The point defect Se_Sb in InGaAsSb (space group P222_1, no. 17) (1 out of 8) was studied in r2SCAN meta-GGA, where its substitution energy equals -0.30 eV.

Within r²SCAN+SOC, the point defect Ge_Al in Hf3AlN2 (space group P6_3/mmc, no. 194) (1 out of 8) (remark: doubtful: it includes the strain energy of another functional's geometry) is found to have a substitution energy of -0.19 eV.

The point defect Ag_Au (5-fold site) in La2PdAu3Ge4 (space group P4mm, no. 99) (1 out of 12) was studied in DFT (PBEsol), where its substitution energy equals 0.68 eV.

Within vdW-DF3-opt1, the point defect Cd_Nb (12-fold site) in Nb3B2 (space group P4/mbm, no. 127) (1 out of 18) is found to have a substitution energy of 1.96 eV.

Gd substituting for Hf in 1T-HfTe2 (space group P-3m1) (1 in 9) was studied in rVV10, where its substitution energy equals -0.97 eV.

Within r2SCAN meta-GGA, a vanadium-for-manganese substitution in Mn2Rh3Sb (space group P-3m1, no. 164) (1 out of 12) (remark: doubtful: it includes the strain energy of another functional's geometry) is found to have a substitution energy of 0.78 eV.

Se substituting for P (site 6 of 6) in InGa2P3 (space group Pm) (1 in 12) was studied in r2SCAN meta-GGA (remark: doubtful), where its substitution energy equals 0.58 eV.

The point defect Ti_Sc in Ba2ScAgO4 (space group P4/mmm, no. 123) (1 out of 4) was studied in SevenNet-0+D3(BJ) (machine-learned potential), where its substitution energy equals -0.51 eV.

Within HSE06 hybrid DFT, the point defect Fe_Sb in rhombohedral Sb (space group R-3m, no. 166) (1 out of 32) is found to have a substitution energy of 2.84 eV.

V substituting for Sn (next to 2 S and 4 Te) in TiSn3S4Te4 (space group C2) (1 in 6) was studied in rev-vdW-DF2 (remark: doubtful: it includes the strain energy of another functional's geometry), where its substitution energy equals -1.40 eV.

Within HSE06 hybrid DFT, the point defect Si_P (site 1 of 4) in Al8P5Sb3 (space group Amm2, no. 38) (1 out of 20) is found to have a substitution energy of 2.27 eV.

Within MACE-MPA-0 (machine-learned potential), the point defect Cd_La in T′-La2CuO4 (space group I4/mmm, no. 139) (1 out of 10) is found to have a substitution energy of 7.66 eV.

Within rSCAN, the point defect Sc_Hf in half-Heusler HfRhAs (1 out of 8) (remark: doubtful: it includes the strain energy of another functional's geometry) is found to have a substitution energy of 0.08 eV.

Within r²SCAN+SOC, the point defect Pt_Au (next to 8 Au and 4 Cu) in Au4Cu (space group I4/mmm, no. 139) (1 out of 20) (remark: doubtful: it includes the strain energy of another functional's geometry) is found to have a substitution energy of -0.13 eV.

The point defect Ge_Al in Hf3Rh2CuGaAl2 (space group Cm, no. 8) (1 out of 6) was studied in DFT (PBEsol), where its substitution energy equals 0.05 eV.

The point defect Ta_Nb in NbRu2Ni (space group P4/mmm, no. 123) (1 out of 8) was studied in PET-OMAD-S (machine-learned potential), where its substitution energy equals -0.27 eV.

Within optPBE-vdW, Mo substituting for Zr (5-fold site) in Zr4N3 (space group P-1) (1 in 16) (remark: doubtful: it includes the strain energy of another functional's geometry) is found to have a substitution energy of 2.92 eV.

Within WC, the point defect S_B in hexagonal VB2 (1 out of 16) (remark: doubtful: it includes the strain energy of another functional's geometry) is found to have a substitution energy of 5.29 eV.

Within HSE06 hybrid DFT, the point defect C_N (site 3 of 4) in InGaN2 (space group Pc, no. 7) (1 out of 16) is found to have a substitution energy of 3.57 eV.

The point defect Fe_Ru in Sc3Ru2Co (space group C2/m, no. 12) (1 out of 8) was studied in HSE06 hybrid DFT (remark: doubtful: the cells may be in different spin or electronic states, so their differences needn't come from the stated change), where its substitution energy equals -0.99 eV.

Within PET-OMat-S (machine-learned potential), the point defect Nb_Hf in HfRh3Ge2 (space group P6_3/mmc, no. 194) (1 out of 6) is found to have a substitution energy of 1.43 eV.

The point defect Hf_Sr (site 1 of 2) in BaSr2Cu (space group R3m, no. 160) (1 out of 14) was studied in rVV10 (remark: doubtful: it includes the strain energy of another functional's geometry), where its substitution energy equals 1.74 eV.

Within HSE06 hybrid DFT, the point defect Ti_Mo in Mo2C (space group P-31m, no. 162) (1 out of 18) is found to have a substitution energy of -1.70 eV.

Ta substituting for Ti in TiCu2 (space group Fd-3m) (1 in 8) was studied in PET-OMat-S (machine-learned potential), where its substitution energy equals 0.55 eV.